Computed values

The (001) facet of ScBiO3 (P21/c, No. 14) (11.3 Å film) was studied in HISS, where its calculated band gap equals 4.65 eV.
Within vdW-DF3-opt1, the (100) facet of YOs2Si2 (I4/mmm, No. 139) (8.2 Å film) is found to have a work function of 4.70 eV.
A neutral S interstitial in MgZn5S5Se (Cm) (36-atom cell, from the pure elements) was studied in DFT (LDA) (remark: doubtful: it includes the strain energy of another functional's geometry), where its defect formation energy equals 1.07 eV.
Within DFT-PBEsol, the (001) surface of Sr2SiF8 (C2/m) (4.4 Å film) is found to have an ionization potential of 8.04 eV.
MnV5Co8Ga2 (Amm2, No. 38) was studied in DFT-r2SCAN, where its density equals 8.067 g/cm³, its mean distance to the nearest neighbour equals 2.448 Å, its lattice constant a equals 5.754 Å, its lattice constant b equals 5.740 Å, its lattice constant c equals 11.47 Å and its mean distance from Mn to its 8 nearest neighbours equals 2.489 Å.
The (10-10) facet of Pd5Ni (R32, No. 155) (5.4 Å film) was studied in MACE-MPA-0 (machine-learned potential), where its surface energy equals 1.59 J/m².
Within mTASK, substitutional cobalt on the nickel site (Co_Ni) in Pd3Ni (I4/mmm, No. 139) (1 in 8) is found to have a density of states within about 0.4 eV of the Fermi level of 1.000 states/eV per atom, a spin polarisation near the Fermi level of -60.84 %, a net spin moment of the cell of 16.61 μB and a largest spin moment on one atom of 2.410 μB.
Within r²SCAN+rVV10, the (11-20) facet of FePt2Au (R-3m, No. 166) (6.9 Å film) (remark: doubtful: it includes the strain energy of another functional's geometry) is found to have a surface energy of 2.17 J/m².
Within r²SCAN+rVV10, substitutional nickel on the copper site (Ni_Cu) (next to 12 Cu) in AgCu4 (I4/mmm, No. 139) (1 in 20) is found to have a substitution energy of 0.05 eV.
Mg6Ni2Ag (C2/m, No. 12) was studied in DFT-PBEsol, where its volume equals 17.0 Å³ per atom.
Within r²SCAN+rVV10, substitutional hafnium on the scandium site (Hf_Sc) in MgY2ScC (P4/mmm, No. 123) (1 in 6) is found to have a density of states within about 0.4 eV of the Fermi level of 0.772 states/eV per atom.
Within DFT-HSE06, SrTl2SnCl6 (R3, No. 146) is found to have a lattice constant a of 7.803 Å and a lattice constant c of 19.40 Å.
The (10-10) facet of BaTaSe3 (P63/mmc, No. 194) (18.4 Å film) was studied in MACE-MPA-0 (machine-learned potential), where its surface energy equals 0.15 J/m².
Within HSE06+D3(BJ), a sheet of VTe5 (Cmcm, No. 63) (2 layers) (remark: doubtful) is found to have a spin polarisation near the Fermi level of 54.60 %.
Within r²SCAN+SOC, Zr4IrGa (I422) is found to have a density of states within about 0.4 eV of the Fermi level of 0.995 states/eV per atom.
Within DFT-PBEsol, Mg2CoWO6 (R3, No. 146) is found to have a largest spin moment on one atom of 2.448 μB.
The (010) facet of La4Bi2AsN2 (C2/m, No. 12) (8.3 Å film) was studied in BEEF-vdW, where its ionization potential equals 3.16 eV.
Within PBEsol+DMFT, Mn4Rh4CoIr3Si4 (P-43m, No. 215) is found to have a largest lasting moment of a d shell in the paramagnet of 3.748 μB and a largest instantaneous moment of a d shell of 3.873 μB.
Within PBEsol+SOC, the (11-20) facet of FeCo3 (R-3m, No. 166) (3.7 Å film) is found to have a surface energy of 2.81 J/m².
Substitutional calcium on the yttrium site (Ca_Y) (site 1 of 2) in diyttrium tritelluride (Fddd, No. 70) (1 in 16) was studied in DFT-HSE06, where its calculated widest gap near the Fermi level equals 1.227 eV and its calculated gap between filled and empty levels equals 0.000 eV.
Ta2Ni3PdAu2 (C222, No. 21) was studied in EAM (force field), where its shear modulus (Hill average) equals 35.25 GPa, its Young's modulus (Hill average) equals 98.88 GPa, its highest zone-centre vibration of the computed cell equals 224.6 cm⁻¹, its energy of mixing from TaPd2Au and TaNi2Au in the I4/mmm structure equals 4.511 meV/atom, its Poisson's ratio (Hill average) equals 0.403 and its longitudinal speed of sound in a polycrystal equals 3.852 km/s.
MgLa2MoO6 (C2/m) was studied in DFT-PBEsol, where its density of states within about 0.4 eV of the Fermi level equals 0.337 states/eV per atom, its spin polarisation near the Fermi level equals 93.56 % and its largest spin moment on one atom equals 1.093 μB.
The (100) facet of FrCuO (Cmcm, No. 63) (6.1 Å film) was studied in DFT-HSE06, where its mean distance to the nearest neighbour equals 2.168 Å, its distance between the film's outermost nuclei equals 3.494 Å and its shortest distance between two atoms equals 1.821 Å.
Substitutional tin on the silicon site (Sn_Si) in magnesium metasilicate post-perovskite (Cmcm, No. 63) (1 in 12) was studied in r²SCAN+rVV10, where its substitution energy equals 4.26 eV.
Within DFT-r2SCAN, the (001) surface of Sc2TiO5 (Cmcm) (20.0 Å film) is found to have a surface energy of 1.20 J/m².
The (100) facet of KMnTe2 (I-4m2, No. 119) (6.4 Å film) was studied in DFT-r2SCAN (remark: doubtful), where its spin polarisation near the Fermi level equals 99.74 %.
The (110) surface of ErPd2In (Fm-3m) (9.4 Å film) was studied in CHGNet 0.3.0 (machine-learned potential), where its surface energy equals 0.58 J/m².
Substitutional indium on the tin site (In_Sn) in VSnO2 (R-3m, No. 166) (1 in 7) was studied in PBEsol+DMFT, where its largest lasting moment of a d shell in the paramagnet equals 1.947 μB and its largest instantaneous moment of a d shell equals 2.160 μB.
Within BEEF-vdW, the (100) facet of YPt2GaSi (P4/nmm, No. 129) (8.3 Å film) (remark: doubtful: it includes the strain energy of another functional's geometry) is found to have a surface energy of 1.25 J/m².
Within DFT-r2SCAN, Cu2SiS3 (Imm2) is found to have a bulk modulus of 89 GPa.
Substitutional indium on the titanium site (In_Ti) (site 1 of 2) in NbTi2Si3C6 (P3m1, No. 156) (1 in 6) was studied in DFT-HSE06, where its density of states within about 0.4 eV of the Fermi level equals 0.126 states/eV per atom.
Within DFT-HSE06, substitutional silver on the magnesium site (Ag_Mg) (site 1 of 2) in MgHgS2 (P1, No. 1) (1 in 8) is found to have a substitution energy of 4.19 eV.